DFT (r2SCAN) run on bromine-terminated silicon (100) in the 2×1 reconstruction (one Br at each end of every dimer), one impact of a neutral 75 eV Ar atom, 0° incidence, targeted 0.1 Å from the highest atom, which is Br, passing 0.10 Å from Br 2.1 Å over the top and 0.70 Å from Si level with the top, 0 K slab (remark: not checked against measurements; the slab is thin for this impact; not converged with the k-mesh; one trajectory, not a mean) finished: net energy change of the relaxed slab plus any departed species at rest, relative to the pristine slab and the free projectile = 16.77 eV